First-principles data

Q: What does GGA-PBE give for monoclinic Al1 Ga1 In2 Sb4 (space group No. 8)?
A: The minimum first-shell coordination distance d$_{min}$ of Al is 2.693 angstrom and the longest Al bond length in the first coordination shell is 2.728 angstrom.

Task: estimate the GGA-PBEsol result for monoclinic Al1 Ga2 In1 O6 (space group No. 8).
Answer: minimum first-shell coordination distance d$_{min}$ of Al 1.762 angstrom and longest Al bond length in the first coordination shell 1.808 angstrom

Q: What does r²SCAN give for monoclinic ordered Sc$_{0.5}$Al$_{0.5}$N (space group No. 8)?
A: The minimum first-shell coordination distance d$_{min}$ of Al is 1.855 angstrom and the longest Al bond length in the first coordination shell is 1.958 angstrom.

Q: What does GGA-PBEsol give for monoclinic Al1 As5 Ga1 In3 (space group No. 8)?
A: The minimum first-shell coordination distance d$_{min}$ of Al is 2.453 angstrom and the longest Al bond length in the first coordination shell is 2.483 angstrom.

Q: What does r²SCAN give for InAlN2 (space group Cm)?
A: The minimum first-shell coordination distance d$_{min}$ of Al is 1.873 angstrom and the longest Al bond length in the first coordination shell is 1.991 angstrom.

Task: estimate the GGA-PBE result for NaLiAl2O4 (space group Pc).
Answer: minimum first-shell coordination distance d$_{min}$ of Al 1.749 angstrom and longest Al bond length in the first coordination shell 1.807 angstrom

Task: estimate the GGA-PBE result for monoclinic ordered Sc$_{0.625}$Al$_{0.375}$N (space group No. 6).
Answer: minimum first-shell coordination distance d$_{min}$ of Al 2.041 angstrom and longest Al bond length in the first coordination shell 2.241 angstrom

Task: estimate the GGA-PBE result for rhombohedral ordered Ga$_{0.5}$Al$_{0.5}$ (space group No. 166) (+4.5% shear strain between [1-100] and [0001]) (remark: doubtful).
Answer: minimum first-shell coordination distance d$_{min}$ of Al 2.899 angstrom

Task: estimate the GGA-PBE result for monoclinic Al3 Co2 Cu1 (space group No. 12).
Answer: minimum first-shell coordination distance d$_{min}$ of Al 2.467 angstrom and longest Al bond length in the first coordination shell 2.749 angstrom

Q: What does GGA-PBE give for monoclinic Al3 Ga1 O8 Zn2 (space group No. 8)?
A: The minimum first-shell coordination distance d$_{min}$ of Al is 1.757 angstrom and the longest Al bond length in the first coordination shell is 2.049 angstrom.

Q: What does GGA-PBEsol give for Ga2Al2N3As (space group Pm)?
A: The minimum first-shell coordination distance d$_{min}$ of Al is 1.846 angstrom and the longest Al bond length in the first coordination shell is 2.010 angstrom.

Q: What does GGA-PBEsol give for monoclinic Al1 Cu1 La4 O8 (space group No. 12)?
A: The minimum first-shell coordination distance d$_{min}$ of Al is 1.830 angstrom and the longest Al bond length in the first coordination shell is 1.830 angstrom.